Computed values

At the r2SCAN on HSE06 geometries level, F on O's site next to Hf on Si's site in alpha-quartz SiO2 (space group P3221) (charge 0, spin 1/2, about C1 symmetry, nucleus: Hf with 3 O at 1.91 to 1.92 Å and 1 F at 1.99 Å, part of the defect, 2.94 Å from the atom with the most spin) (remark: this charge is never the stable one) shows a spin density integrated over the atom's Voronoi cell of 0.147 electrons.
According to RPBE//rev-vdW-DF2, RhCl(CO)2 adsorbed on H-precovered Rh(211) with 11.2 H atoms per nm² (surface cell area 1.07 nm²) (remark: the same calculation in rev-vdW-DF2 missed its lab check on clean surfaces) has an adsorption energy (negative values indicate binding) of -1.97 eV.
At the DD-PBE0 on HSE06 geometries level, Cr on Ga's site in wurtzite GaN (space group P63mc) (charge -1, spin 2, about C3v symmetry, nucleus: Ga with 4 N at 1.91 to 1.96 Å, 3.19 Å from the atom with the most spin, mean of 3 alike) (remark: the isotropic part lacks core polarization) shows a ⁶⁹Ga isotropic hyperfine coupling of 7.65 MHz and a ⁶⁹Ga anisotropic hyperfine parameter b (A∥ = a + 2b) of 0.61 MHz.
According to optB88-vdW//rev-vdW-DF2, SiCl4 adsorbed on Ru/Si-terminated CsCl-type RuSi(110) precovered with 6.2 Cl per nm² (0.97 nm² cell) (remark: the same calculation in rev-vdW-DF2 missed its lab check on clean surfaces) has an adsorption energy (negative values indicate binding) of -0.45 eV and a weakening of adsorption relative to the clean surface (positive if weaker) of 0.05 eV.